First-principles data

| formula | space group | functional | volume [Å³/atom] |
|---|---|---|---|
| Ca2Ge2ICl5 | P3m1 | r2SCAN+rVV10 | 28.9 |
| RuOF | Pmn21 | DFT-r2SCAN | 11.5 |
| Rb2CuTi2F12 (rubidium copper titanium fluoride) | P21 | r2SCAN+U | 14.8 |
| CrVTe2I | Pnma | r2SCAN+rVV10 | 26.4 |